## V3Mo2Ru (#123)
r2SCAN meta-GGA results
number of electrons in occupied 3d states per V atom: 3.8
occupied V 3d band center relative to the Fermi level: -2.12 eV
number of electrons in occupied 4d states per Mo atom: 5.4
occupied Mo 4d band center relative to the Fermi level: -2.43 eV
number of electrons in occupied 4d states per Ru atom: 7.3
occupied Ru 4d band center relative to the Fermi level: -3.31 eV

## UNiAs2 (#129)
r2SCAN meta-GGA results
minimum Ni–As interatomic distance: 2.40 angstrom
As–As nearest-neighbor distance: 2.80 angstrom
minimum U–As interatomic distance: 2.98 angstrom

## Ti8AgZn3 (P4/mmm)
r2SCAN meta-GGA results
number of electrons in occupied 3d states per Ti atom: 3.0
occupied Ti 3d band center relative to the Fermi level: -1.41 eV
number of electrons in occupied 4d states per Ag atom: 9.7
occupied Ag 4d band center relative to the Fermi level: -5.42 eV
number of electrons in occupied 3d states per Zn atom: 9.9
occupied Zn 3d band center relative to the Fermi level: -7.35 eV

## LaIrCuGa5 (#44)
r2SCAN meta-GGA results
number of electrons in occupied 3d states per Cu atom: 9.6
occupied Cu 3d band center relative to the Fermi level: -3.97 eV
number of electrons in occupied 4s states per Ga atom: 1.1
occupied Ga 4s band center relative to the Fermi level: -6.79 eV
number of electrons in occupied 4p states per Ga atom: 2.1
occupied Ga 4p band center relative to the Fermi level: -3.88 eV

## Zn2Sn2As3N (C2)
r2SCAN meta-GGA results
11 component of the elastic stiffness tensor in Voigt notation: 129 GPa
12 component of the elastic stiffness tensor in Voigt notation: 57.9 GPa
13 component of the elastic stiffness tensor in Voigt notation: 41.1 GPa
22 component of the elastic stiffness tensor in Voigt notation: 111 GPa
23 component of the elastic stiffness tensor in Voigt notation: 57.8 GPa
33 component of the elastic stiffness tensor in Voigt notation: 125 GPa

## MgFe3P2 (#12)
r2SCAN meta-GGA results
Fe 3d PDOS at EF (states/eV/Fe atom): 0.54
P 3p PDOS at EF (states/eV/P atom): 0.12

## BaSrMgCl6 (#163)
r2SCAN+rVV10 results
effective mass of holes in the a–b plane: 19 mₑ
c-axis hole effective mass: 2.5 mₑ

## TaPtSi (#189)
r2SCAN meta-GGA results
number of electrons in occupied 5d states per Ta atom: 4.2
occupied Ta 5d band center relative to the Fermi level: -2.99 eV
number of electrons in occupied 5d states per Pt atom: 8.9
occupied Pt 5d band center relative to the Fermi level: -4.97 eV
number of electrons in occupied 3p states per Si atom: 3.0
occupied Si 3p band center relative to the Fermi level: -4.89 eV

## RbY2AgS4 (#63)
r2SCAN+rVV10 results
mean net atomic charge of Rb from Bader analysis: 0.81 e
mean net atomic charge of Ag from Bader analysis: 0.26 e
mean net atomic charge of Y from Bader analysis: 2.03 e
mean net atomic charge of S from Bader analysis: -1.28 e

## RhPt2Ag (#123)
r2SCAN meta-GGA results
mean net atomic charge of Rh from Bader analysis: 0.27 e
mean net atomic charge of Pt from Bader analysis: -0.25 e
mean net atomic charge of Ag from Bader analysis: 0.22 e

## lithium imide (#62)
r2SCAN meta-GGA results
N-site Vzz: 6.46 ×10²¹ V/m²
asymmetry parameter of the electric field gradient at N: 0.13
absolute value of the nuclear quadrupole coupling constant of nitrogen: 3.19 MHz
frequency of the uppermost N NQR line: 2.50 MHz
H-site Vzz: 3.69 ×10²¹ V/m²
asymmetry parameter of the electric field gradient at H: 0.08

## Mg6Sb2PN (#225)
HSE06 hybrid DFT results
theoretical minimum direct energy gap: 1.22 eV
theoretical Eg (with SOC): 1.07 eV
theoretical spin-orbit-corrected direct band-gap energy: 1.07 eV